a slab model of the orthorhombic Pca21 ZrO$_{2}$ (111) surface (free-standing, 5 cation layers) (polar axis c, in-plane lattice relaxed, with areas as cut, bare) was studied in r2SCAN+rVV10 (remark: not checked against measurements), where its effective coordination number in cation layer 1 (counted from the polarization's positive face) equals 5.5, its effective coordination number in cation layer 2 (counted from the polarization's positive face) equals 6.7, its effective coordination number in cation layer 3 (counted from the polarization's positive face) equals 6.6, its effective coordination number in cation layer 4 (counted from the polarization's positive face) equals 6.6 and its effective coordination number in cation layer 5 (counted from the polarization's positive face) equals 5.6. Within r2SCAN+rVV10, an m-HfO$_{2}$ ($\bar{1}$11) slab in vacuum (P21/c, 5 cation layers) (with 3 NH3 taken up on each face per 44 Å² cell) (remark: not checked against measurements) is found to have an effective coordination number in cation layer 1 (counted from the surface, mean of both faces) of 6.7, an effective coordination number in cation layer 2 (counted from the surface, mean of both faces) of 6.8 and an effective coordination number in cation layer 3 (counted from the surface, mean of both faces) of 6.7.